First-principles data

MgTi₁₁B₂₄ [R3̄m, rhombohedral]; r²SCAN; density 4.36 g/cm³; energy above competing phases 13 meV/atom; cohesive energy 6.63 eV/atom; states at Fermi level 0.14 per eV per atom
Ba3Ga3NbSi2O14 [P321]; HSE06; complexity factor of the electrons in HSE06 1.6; electron mass in HSE06, in the lightest direction 0.55 mₑ; electron mass in HSE06, in the heaviest direction 5.40 mₑ; least vertical distance from the electrons' band to the next, near its edge, in HSE06 0.11 eV; assured complexity factor of the electrons in HSE06 1.6; assured density-of-states mass of the electrons in HSE06 1.87 mₑ
Ta₃SiC [Cmcm, orthorhombic], (130) slab; r²SCAN (remark: on (130), next to Ta); barrier to splitting adsorbed NH3 in r2SCAN 1.05 eV; energy of NH3's fragments side by side in r2SCAN -1.31 eV; transition-state energy for splitting NH3 in r2SCAN -0.102 eV
ordered Hg₀.₂₅Zn₀.₇₅Se [P4̄3m, cubic]; HSE06; calculated band gap 1.7 eV
MgHgZn2S4 [I-42m], (102) surface; r²SCAN+rVV10; ionization energy 6.3 eV
InNb3O9 [P21]; HSE06; calculated band gap 4.5 eV
lead-tin yellow type I (Pb₂SnO₄) [P4₂/mbc, tetragonal], neutral V_O center; r²SCAN; change of the net moment by a vacancy 0.00 μB
laihunite (Fe₃Si₂O₈); HSE06; volume 11 Å³/atom
Zr2In3 [P4/m]; r²SCAN; energy of formation -0.4 eV/atom
BiGeTe₃ [P3̄1m, trigonal], (0001) slab; the study of adsorption in HSE06 (starting from r²SCAN+rVV10's structures) (remark: at this coverage); adsorption energy of H by HSE06 1.47 eV
Hf6C5 [C2/m]; r²SCAN; density 12.51 g/cm³; energy above competing phases -14 meV/atom; cohesive energy 8.02 eV/atom; states at Fermi level 0.21 per eV per atom
CuTaO3 [C2/m], element: O, face: (0 0 1); r²SCAN; energy of a vacancy of O in a face 5.10 eV
InAl3As4 [P-43m]; r²SCAN; volume 24 Å³/atom
Zr3O [P6322], (11-21) surface; r²SCAN (remark: on the first side of (11−21), next to Zr); barrier to splitting adsorbed H2 in r2SCAN 0.03 eV; energy of H2's fragments side by side in r2SCAN -2.32 eV; transition-state energy for splitting H2 in r2SCAN -0.50 eV
Ga27As26N [P1], Si on Ga's site; a hydrogen-like model (on r²SCAN's band mass) (remark: a hydrogen-like estimate); defect's donor level by HSE06, below the conduction-band bottom 0.01 eV; defect's deepest level by HSE06, from the nearer band edge 0.01 eV
stannite Cu₂HgSnTe₄; r²SCAN+rVV10, harmonic; lowest optical phonon at Γ (negative if imaginary) by r2SCAN 34 cm⁻¹; highest phonon at Γ without the LO shift by r2SCAN 191 cm⁻¹; lowest phonon among the waves that double the cell (negative if imaginary) by r2SCAN 27 cm⁻¹; most imaginary phonon (negative, or 0 if there is none) by r2SCAN 0 cm⁻¹; top of the phonon spectrum by r2SCAN 194 cm⁻¹; mean phonon frequency by r2SCAN 111 cm⁻¹
CaCd₃O₄ [Cmmm, orthorhombic], (201) slab; the study of adsorption in HSE06+D4 (starting from r²SCAN's structures); adsorption energy of F by HSE06+D4 1.506 eV
CuGeAsSe [R3m, rhombohedral]; r²SCAN; shear modulus 32 GPa; Young's modulus 82 GPa
Ti4As3 [I-43d]; r²SCAN; bulk modulus 141 GPa
Fe₄Pt [I4/m, tetragonal], neutral V_Fe center; r²SCAN; change of the net moment by a vacancy -2.54 μB
YMg₈Cu₄ [I4/mmm, tetragonal]; r²SCAN; density 3.74 g/cm³; energy above competing phases 38 meV/atom; cohesive energy 2.65 eV/atom; states at Fermi level 0.50 per eV per atom
BaNiF₄ [Cmc2₁, orthorhombic], neutral V_Ni center; r²SCAN; change of the net moment by a vacancy 2.68 μB
Zn₃Ta₂O₈ [C2/c, monoclinic]; r²SCAN+rVV10; energy of formation -2.5 eV/atom
AgMg₂GaSe₄ [Pmn2₁, orthorhombic], (110) slab; DD-RSH-CAM, as a correction to r²SCAN (remark: about 0.3 eV less on a face of like energy); ionisation energy by DD-RSH-CAM at the most stable face 6.90 eV; electron affinity by DD-RSH-CAM 3.63 eV